Q: What does GGA-PBE give for ordered LiMg₀.₇₅Hg₀.₂₅ (No. 229)?
A: The bulk modulus is 28 GPa.

Task: estimate the GGA-PBEsol result for the (010) surface of SrSnS3 (Pnma) (3.9 Å film).
Answer: surface energy 0.28 J/m2

Q: What does HSE06@PBE give for the Vac_Te (q = 0) defect in a sheet of WSeTe (cell size N_atoms = 36) (remark: doubtful)?
A: The electron affinity is 3.88 eV.

Q: What does r²SCAN+rVV10 give for the Pb_Ga defect (site 2 of 2) in GaLu₃O₆ (No. 148) (1-in-4 replacement) (remark: doubtful: it includes the strain energy of another functional's geometry)?
A: The substitution energy is 4.84 eV.

Q: What does GGA-PBEsol give for Mo₄W₃ (110) (No. 12) (4.3 Å slab)?
A: The mean distance to the nearest neighbour is 2.476 Å, the distance between the film's outermost nuclei is 3.121 Å and the shortest distance between two atoms is 2.440 Å.

Task: estimate the r²SCAN result for C49 TiSi₂ (001) (7.1 Å slab).
Answer: mean distance to the nearest neighbour 2.451 Å, distance between the film's outermost nuclei 5.561 Å and shortest distance between two atoms 2.353 Å

Task: estimate the PBE+D3(BJ) result for the Vac_Se (q = 0) defect (site 4 of 6) in ordered W₀.₂₅Mo₀.₇₅S₀.₅Se₁.₅ (No. 156) (cell size N_atoms = 36).
Answer: mean outward shift of the defect site's first shell of neighbours -0.028 Å and largest shift of a host atom 0.038 Å

Task: estimate the MEAM (force field) result for the Vac_Li (q = 0) defect (site 1 of 2) in 9R Li (No. 166) (supercell size: 48 atoms, reference: pure elements).
Answer: formation energy 0.49 eV

Q: What does GGA-PBE give for the Cd_Al defect in AlScMgO₄ (No. 160) (1-in-4 replacement)?
A: The lattice constant a is 3.325 Å, the lattice constant c is 25.22 Å, the mean distance from the doped site to its 5 nearest neighbours is 2.132 Å and the change in volume per atom is 4.223 %.

Task: estimate the EAM (force field) result for AuAg₅Pt₆ (No. 139).
Answer: shear modulus (Hill average) 45.46 GPa, Young's modulus (Hill average) 124.4 GPa, highest zone-centre vibration of the computed cell 184.0 cm⁻¹ and energy of mixing from PtAu and PtAg in the P4/mmm structure 3.875 meV/atom

Q: What does GGA-PBE give for the (010) surface of MoP2 (Cmc21) (11.2 Å film)?
A: The density of states within about 0.2 eV of the Fermi level is 0.262 states/eV per atom.

Q: What does GGA-PBEsol give for a film with its surfaces parallel to the (100) planes of SnAg₃ (thickness ≈ 7 Å)?
A: The lattice constant a is 5.124 Å, the lattice constant b is 5.923 Å, the mean distance to the nearest neighbour is 2.910 Å and the height between the outermost atoms is 5.006 Å.

Task: estimate the GGA-PBEsol result for Cl substituting for N in Zr3CN2 (I4/mmm) (1 in 10).
Answer: substitution energy 3.28 eV

Task: estimate the GGA-PBEsol result for Si substituting for Bi in a sheet of Bi2Te3 (7.14% Si).
Answer: ionization energy 4.96 eV

Task: estimate the GGA-PBEsol result for a neutral Se vacancy (next to 3 Ge and 3 Se) in GeSb2Se4 (R-3m) (28-atom cell).
Answer: mean outward shift of the defect site's first shell of neighbours -0.084 Å and largest shift of a host atom 0.850 Å

Q: What does r²SCAN give for the (010) surface of Mg2Bi (Amm2) (3.5 Å film) (remark: doubtful: it includes the strain energy of another functional's geometry)?
A: The surface energy is 0.36 J/m2.

Task: estimate the TPSS result for the Oᵢ (q = 0) defect in ordered Sn₀.₅Ge₀.₂₅Si₀.₂₅O₂ (No. 35) (cell size N_atoms = 24).
Answer: calculated widest gap near the Fermi level 1.913 eV and calculated gap between filled and empty levels 1.913 eV

Task: estimate the LDA result for the Hf_V defect (3-fold site) in V₅B₂Si (No. 69) (1-in-20 replacement) (remark: doubtful: it includes the strain energy of another functional's geometry).
Answer: substitution energy 0.90 eV

Task: estimate the r²SCAN result for the Vac_Si (q = 0) defect (site 2 of 2) in SnSi₂Ge₃ (No. 156) (cell size N_atoms = 24).
Answer: density of states within about 0.4 eV of the Fermi level 0.216 states/eV per atom

Task: estimate the Stillinger-Weber (force field) result for ordered ZnTe₀.₂₅S₀.₇₅ (No. 215).
Answer: volume 22.1 Å³/atom

Q: What does GGA-PBE give for SnZnO₃ (No. 12) (remark: without LO-TO splitting)?
A: The highest zone-center phonon frequency is 658 cm-1.

Task: estimate the PBEsol+D3(BJ) result for the (010) surface of GaAl3PAs3 (Cm) (10.0 Å film).
Answer: ionization energy 5.26 eV

Q: What does r²SCAN+D3(BJ) give for a neutral Al vacancy in wurtzite AlN (P63mc) (36-atom cell, Al-rich) (remark: doubtful: it includes the strain energy of another functional's geometry)?
A: The formation energy is 9.72 eV.

Q: What does WC give for HfTi2N3 (I4/mmm)?
A: The calculated band gap is 0.00 eV.